First-principles data

According to SCAN+rVV10, CaRhAs (P2₁3) (at 6 GPa) has an electronic DOS in a window of about ±0.4 eV centered on the Fermi energy of 0.280 states/eV per atom.